Computed values

LuNbO4 (P2/c), (11-1) surface, ending in O over 2 O, from the bulk band edges; r²SCAN; electron affinity (EA) 3.67 eV
cubic calcium metatantalate, (1 0 0) facet, a half-occupied layer of CaO<sub>2</sub> termination above 2 O, from the bulk band edges; HSE06; electron affinity (EA) 3.85 eV
ScBiO<sub>4</sub> (#13), (0 1 0) facet, 2 O termination above Bi, from the bulk band edges; HSE06; electron affinity (EA) 5.68 eV
AgCrP<sub>2</sub>S<sub>6</sub> (silver chromium thiophosphate) (#13), (0 1 0) facet, Ag termination above 2 S, from the bulk band edges; r2SCAN+rVV10; electron affinity (EA) 4.32 eV
Ca3Ga2As4 (Pnnm), (100) surface, ending in half a plane of Ca over Ga, from the bulk band edges; HSE06; electron affinity (EA) 2.85 eV
C<sub>18</sub>H<sub>30</sub>CdN<sub>4</sub>O<sub>6</sub>S<sub>2</sub> (#2), (0 0 1) facet, H termination above 2 H, OH, H and C<sub>2</sub>H<sub>2</sub>, from the bulk band edges; r2SCAN+rVV10; electron affinity (EA) 2.59 eV
Ga7Te10 (R32), (01-12) surface, ending in Ga over Ga and Te, from the bulk band edges; HSE06; electron affinity (EA) 3.76 eV
Rb<sub>2</sub>SiF<sub>6</sub> (rubidium silicofluoride) (#225), (1 1 1) facet, Rb termination above 3 F, from the bulk band edges; HSE06; electron affinity (EA) -0.31 eV